| Crystal | Symmetry | Theory | Result |
|---|---|---|---|
| NaCaCoH₆ | F-43m | MACE-MPA-0 (machine-learned potential) | Hill-averaged shear modulus GH 35.57 GPa; E_VRH 89.02 GPa; elastic stiffness c11 112.0 GPa; elastic stiffness c12 33.47 GPa; elastic stiffness c44 33.32 GPa; VRH Poisson's ratio 0.251 |
| FeCoPt4 | P21/m | EAM (force field) | Hill-averaged shear modulus GH 70.61 GPa; E_VRH 194.3 GPa; VRH Poisson's ratio 0.376; vL (polycrystal) 4.403 km/s; aggregate shear-wave velocity VS 1.965 km/s; elastic Debye temperature θD 276.9 K |